| Formula | System | Theory | Remark | Infrared intensity (per cell, field normal to the surface) [km/mol] |
|---|---|---|---|---|
| hydroxylated (101) face of α-cristobalite SiO2 with 4.9 OH nm⁻² present as single silanols | band of the Si-O stretch of OH bonded to Si (mixed with the bend of OH bonded to Si; motion of the slab's own bonds; the higher in wavenumber of 2 such; one mode per cell) at the reacting site before the step O-SiMe3* + SiH(NMe2)3 → O-SiH(NMe2)2* + SiMe3(NMe2) (earlier: SiMe3(NMe2) binds at O-H and loses NMe2 as HNMe2), cell area 1.6 nm² | PBEsol | not checked against measurements | 0.0 |